Calculated properties

pristine Pt(111), surface Pt atom (bonded to 9 Pt, and to Zn of the adsorbate; level with the adsorbate-free surface's top heavy atom; one of 3 alike) beside the adsorbed product of the step ZnEt* → Zn* + Et* (earlier: ZnEt2 dissociates at its bond to Et), adsorption density 0.94 nm⁻²; RPBE ΔSCF on r²SCAN+rVV10 geometries (remark: its lab check passed, but had no case like this; the program warned about the relaxation's electronic state; the product may have lower forms); E_B(Pt 4f7/2) (E_F = 0, calibrated to one experimental line) 70.91 eV; Pt 4f7/2 binding energy shift relative to the substrate peak -0.16 eV